1. amorphous indium zinc oxide with an atomic In:Zn ratio of 2:1, Zn atom (bonded to 4 O; 2.44 Å from the defect) at interstitial H (charge +1; as a hydroxyl; nearest metals Zn at 2.4 Å, In at 2.5 Å, Zn at 2.5 Å, In at 2.9 Å and Zn at 3.1 Å): r2SCAN (remark: not checked against measurements; a learned potential made the glass; without the cell's charged background, about 0.2 eV higher per unit of positive charge; with the core hole its sign may differ) initial-state contribution to the Zn 1s binding energy shift from the average over Zn atoms in the defect-free film -0.42 eV, Zn 1s BE shift (initial state only, same atom, defective minus pristine) 0.13 eV
2. interfacial Hf at coincident Mo(110)/TiN(001), 1 solute per 0.84 nm², 12:10 surface unit cell match, twist angle 26.2°, TiN strain -1.9% and -4.1%: r2SCAN (remark: this method missed its lab check; an idealized interface, with no sites tried inside the TiN; the fracture surfaces are metastable) solute-induced change in the work of separation per solute atom in the Rice-Wang model, solute on the TiN side after fracture (negative = embrittling) 4.15 eV, segregation-induced change in W$_{sep}$ per unit area (solute staying on the TiN fracture surface) 0.79 J/m²
3. La_Ta substitutional defect in amorphous Ta$_{75}$Si$_{25}$, site-averaged: r2SCAN (remark: not checked against measurements; a learned potential made the glass; only 1 site gave a value; sites were chosen for an easy hop of the host's atom) barrier to jump into a neighbouring Ta vacancy 0.14 eV
4. reaction Ir(EtCp)* → Ir* + (EtCp)* on Ir(100): harmonic transition-state theory on RPBE//rev-vdW-DF2 (remark: DFT didn't follow the whole path) log10 of the forward rate coefficient in s⁻¹ at 200 °C -6.1, log10 of the forward rate coefficient in s⁻¹ at 300 °C -2.8, log10 of the forward rate coefficient in s⁻¹ at 400 °C -0.4, 300 °C reverse rate constant per site at unit coverages, log10(k/s⁻¹) 1.7
5. amorphous indium zinc oxide with an atomic In:Zn ratio of 5:1, Zn atom (bonded to 4 O; 3.56 Å from the defect) at interstitial H (charge -1; as H on metal; nearest metals In at 1.9 Å, In at 1.9 Å, In at 2.3 Å, In at 3.0 Å and Zn at 3.6 Å): HSE06 on r²SCAN geometries (remark: such values missed their lab check; a learned potential made the glass; usually not the lowest form at this charge) zinc-67 quadrupolar coupling C_Q 24.4 MHz
6. cubic Y2O3 in Ia-3, Hf on Y's site next to interstitial H, charge +1, spin 1/2, on the Y site with 6 O at a mean 2.28 Å, about C1 symmetry, nucleus: O with 4 Y at 2.24 to 2.32 Å and 1 H at 2.55 Å, 2.55 Å from the atom with the most spin: HSE06 (remark: this charge is never the stable one) p-orbital spin population in the atom's PAW sphere 0.039 electrons
7. a single Cr adatom at a close-packed step of Ag(100): transition-state theory on PBEsol with r²SCAN+rVV10's prefactor (remark: the same calculation in r2SCAN+rVV10 missed its lab check on barriers) terrace site-to-site jump frequency per path at 25 °C 4000 s⁻¹, terrace site-to-site jump frequency per path at 100 °C 250000 s⁻¹, terrace site-to-site jump frequency per path at 250 °C 2.7e+07 s⁻¹, terrace site-to-site jump frequency per path at 400 °C 3.7e+08 s⁻¹
8. amorphous In-Zn oxide (In:Zn = 1:1), O atom (bonded to 2 In and 2 Zn; 2.68 Å from the defect) at an O vacancy holding two H (charge +2; as one H on metal and a hydroxyl; the missing O was bonded to 2 In and 2 Zn; nearest metals Zn at 1.9 Å, In at 2.1 Å, Zn at 2.6 Å, In at 3.0 Å and In at 3.6 Å): LAK on r²SCAN geometries (remark: such values missed their lab check; a learned potential made the glass) ¹⁷O NMR quadrupolar coupling parameter C_Q 2.07 MHz
9. amorphous Si$_{3}$N$_{4}$ surface carrying 4.3 × 10¹⁴ NH$_{2}$/cm² and 4.3 × 10¹⁴ NH/cm², band of the symmetric N-H stretch of weakly hydrogen-bonded NH2 bonded to Si (one mode per cell) at the reacting site after the step N-H* + SiMe3(NMe2) → N-SiMe3* + HNMe2, cell area 1.2 nm²: PBEsol (remark: not checked against measurements; one small patch, and a learned potential made the glass; the product may have lower forms; rough, from few k-points) sum of the two in-plane components of the infrared intensity per cell 55 km/mol
10. AlN in P63mc, cleavage on the (10-11) plane, wurtzite structure, cut between atomic planes 0.39 Å apart, with Al outermost on both sides: r2SCAN (remark: on a k-mesh that may miss the band edges) computed bandgap at a rigid opening displacement of 0.15 Å 4.81 eV, computed bandgap at a rigid opening displacement of 0.3 Å 4.57 eV, computed bandgap at a rigid opening displacement of 0.45 Å 4.19 eV, computed bandgap at a rigid opening displacement of 0.6 Å 3.70 eV, computed bandgap at a rigid opening displacement of 0.8 Å 2.96 eV, computed bandgap at a rigid opening displacement of 1.05 Å 2.05 eV
11. monoclinic HfO2 in P21/c, S on O's site next to interstitial H, on the O site with 3 Hf neighbours at a mean 2.08 Å, net spin 1 μB at charge 0 and 0 μB at charge -1: HSE06 (remark: one charge is never the lowest (negative U); the host also self-traps holes; such values missed their lab check) free-to-bound emission linewidth at 0 K (hole capture in charge state -1) 0.49 eV
12. α-cristobalite SiO$_{2}$ (101) with 4.9 Q3 silanols/nm², after 4.9 HCl/nm² was added, one impact of a neutral 25 eV Ar atom, θ = 0°, aim point 0.1 Å from the topmost Si atom, impact parameters 1.42 Å to Cl at 2.3 Å above the top and 0.07 Å to H at 0.8 Å above the top, T = 0 K: r²SCAN molecular dynamics (remark: the total energy wasn't well conserved; one trajectory, not a mean) energy of the most energetic Si recoil in the target 2.48 eV, energy of the most energetic O recoil in the target 1.22 eV, energy of the most energetic H recoil in the target 0.63 eV, energy of the most energetic Cl recoil in the target 7.83 eV
13. RuAl in Pm-3m, Be migration by the vacancy mechanism, on Al's site, paired with a vacancy of Al: optB86b-vdW on r²SCAN geometries (remark: not checked against measurements; the vacancy wasn't relaxed in its final electronic state; in the lowest pair an atom of Ru has filled the Al vacancy and left its own site empty) impurity–vacancy binding energy (positive if attractive) 0.06 eV
14. Mo3Si in Pm-3n, V migration by the interstitial mechanism: r2SCAN (remark: not checked against measurements) migration barrier in all three dimensions 0.67 eV, formation energy of the highest transition state for V migration, referenced to bulk V 6.99 eV
15. AlH(CH$_{3}$)* → AlH* + CH$_{3}$* on aluminum-terminated D0₂₃-phase ZrAl$_{3}$(110): rev-vdW-DF2 (remark: this method missed its lab check) reaction barrier measured from the adsorbed reactant 0.54 eV
16. rhombohedral BaTiO$_{3}$, Ru substituting for Ba: r2SCAN (remark: the spin is unsure) on-site magnetic moment of Ru in the +2 charge state, integrated over the PAW sphere 1.53 μ_B, on-site magnetic moment of Ru in the +1 charge state, integrated over the PAW sphere 0.88 μ_B, on-site magnetic moment of Ru in the -1 charge state, integrated over the PAW sphere 1.04 μ_B